Calculated properties

HISS gives Al on Si's site next to Pt on Si's site in diamond cubic Si (Fd-3m) (net spin 1 μB at charge 0 and 0 μB at charge -1) (remark: the spin is unsure) a configuration-coordinate difference ΔQ between the q = 0 and q = -1 equilibrium geometries of 2.65 amu^½ Å and a largest single-atom relaxation between charge states 0 and -1 of 0.14 Å.
DD-r²SCAN gives a vanadium-on-Si substitution paired with a vacancy on the C sublattice in 4H-silicon carbide (P63mc) (on the hexagonal site of C and the hexagonal site of Si, net spin 2 μB at charge +1 and 1 μB at charge 0) (remark: the spin is unsure) a configuration-coordinate difference ΔQ between the q = +1 and q = 0 equilibrium geometries of 1.43 amu^½ Å and a largest single-atom relaxation between charge states +1 and 0 of 0.11 Å.
HISS gives N on O's site next to interstitial F in alpha-quartz SiO2 (P3221) (net spin 0 μB at charge 0 and 1 μB at charge -1) a configuration-coordinate difference ΔQ between the q = 0 and q = -1 equilibrium geometries of 13.49 amu^½ Å and a largest single-atom relaxation between charge states 0 and -1 of 2.73 Å.
DD-r²SCAN gives As on N's site in wurtzite AlN (P63mc) (net spin 2 μB at charge +2 and 1 μB at charge +1) (remark: the spin is unsure) a configuration-coordinate difference ΔQ between the q = +2 and q = +1 equilibrium geometries of 1.55 amu^½ Å and a largest single-atom relaxation between charge states +2 and +1 of 0.13 Å.
r2SCAN meta-GGA predicts that Al on Zr's site next to interstitial H in HfZrO4 (Pc) (net spin 1 μB at charge -1 and 0 μB at charge -2, in a metastable form at charge -1) (remark: one charge is never the lowest (negative U)) has a configuration-coordinate difference ΔQ between the q = -1 and q = -2 equilibrium geometries of 4.99 amu^½ Å and a largest single-atom relaxation between charge states -1 and -2 of 0.54 Å.
r2SCAN meta-GGA predicts that the point defect Ni_Al in alpha-alumina (R-3c) (net spin 2 μB at charge -1 and 1 μB at charge -2) has a configuration-coordinate difference ΔQ between the q = -1 and q = -2 equilibrium geometries of 2.62 amu^½ Å and a largest single-atom relaxation between charge states -1 and -2 of 0.29 Å.
HSE06 hybrid DFT predicts that Nb on Hf's site next to interstitial H in monoclinic HfO2 (P21/c) (net spin 0 μB at charge +2 and 1 μB at charge +1, in a metastable form at charge +1) (remark: the pair isn't bound at some charges) has a configuration-coordinate difference ΔQ between the q = +2 and q = +1 equilibrium geometries of 1.32 amu^½ Å and a largest single-atom relaxation between charge states +2 and +1 of 0.11 Å.
DD-r²SCAN predicts that a Ga_In-V_In pair in bixbyite indium oxide (Ia-3) (on the In site with 6 O neighbours at a mean 2.19 Å and the In site with 6 O neighbours at a mean 2.19 Å, net spin 3 μB at charge +2 and 2 μB at charge +1) (remark: the same atoms are lower as another defect) has a configuration-coordinate difference ΔQ between the q = +2 and q = +1 equilibrium geometries of 3.01 amu^½ Å and a largest single-atom relaxation between charge states +2 and +1 of 0.17 Å.
HSE06 hybrid DFT gives substitutional C on the Si site near the interface of SiO2 on the polar faces of 4H-SiC, model 3 (1.6 Å into the 4H-SiC from interface 2, the C face, (000-1), of 4H-SiC against SiO2, at a site bonded to 4 C) (remark: one site in one model; one charge is only metastable; includes a wider rearrangement of the stack; this method missed its lab check; includes rebonding) a configuration-coordinate difference ΔQ between the 0 and -2 charge states of 9.9 amu^½ Å.
HSE06 hybrid DFT gives As on Ge's site next to C on Ge's site in diamond-cubic Ge (Fd-3m) (net spin 0 μB at charge +1 and 1 μB at charge 0) (remark: the pair isn't bound at some charges) a configuration-coordinate difference ΔQ between the q = +1 and q = 0 equilibrium geometries of 5.38 amu^½ Å and a largest single-atom relaxation between charge states +1 and 0 of 0.58 Å.
HSE06 hybrid DFT gives an As_N-V_N pair in wurtzite gallium nitride (net spin 1 μB at charge +2 and 0 μB at charge +1) (remark: one charge is never the lowest (negative U)) a configuration-coordinate difference ΔQ between the q = +2 and q = +1 equilibrium geometries of 3.14 amu^½ Å and a largest single-atom relaxation between charge states +2 and +1 of 0.21 Å.
HISS gives a C_N-V_N pair in β-silicon nitride (on the N site with 3 Si neighbours at a mean 1.73 Å and the N site with 3 Si neighbours at a mean 1.74 Å, net spin 0 μB at charge +2 and 1 μB at charge +1, in a metastable form at charge +1) (remark: one charge is never the lowest (negative U)) a configuration-coordinate difference ΔQ between the q = +2 and q = +1 equilibrium geometries of 3.78 amu^½ Å and a largest single-atom relaxation between charge states +2 and +1 of 0.53 Å.
r2SCAN meta-GGA predicts that the point defect O_i in MgO (magnesium oxide) (Fm-3m) (net spin 0 μB at charge 0 and 1 μB at charge -1) (remark: one charge is never the lowest (negative U)) has a configuration-coordinate difference ΔQ between the q = 0 and q = -1 equilibrium geometries of 1.89 amu^½ Å and a largest single-atom relaxation between charge states 0 and -1 of 0.24 Å.
DD-r²SCAN predicts that the point defect H_i in 2H-tungsten disulfide (net spin 0 μB at charge +1 and 1 μB at charge 0, in a metastable form at charge +1) has a configuration-coordinate difference ΔQ between the q = +1 and q = 0 equilibrium geometries of 2.30 amu^½ Å and a largest single-atom relaxation between charge states +1 and 0 of 1.14 Å.
HSE06 hybrid DFT predicts that the point defect F_O in sinoite (disilicon dinitride oxide) (net spin 1 μB at charge 0 and 0 μB at charge -1, in a metastable form at charge -1) (remark: one charge is never the lowest (negative U)) has a configuration-coordinate difference ΔQ between the q = 0 and q = -1 equilibrium geometries of 2.59 amu^½ Å and a largest single-atom relaxation between charge states 0 and -1 of 0.41 Å.
DD-r²SCAN predicts that a C_O-V_O pair in β-gallium oxide (on the O site with 3 Ga neighbours at a mean 1.91 Å and the O site with 4 Ga neighbours at a mean 2.01 Å, net spin 1 μB at charge +1 and 0 μB at charge 0, in a metastable form at charge 0) (remark: one charge is never the lowest (negative U)) has a configuration-coordinate difference ΔQ between the q = +1 and q = 0 equilibrium geometries of 3.37 amu^½ Å and a largest single-atom relaxation between charge states +1 and 0 of 0.39 Å.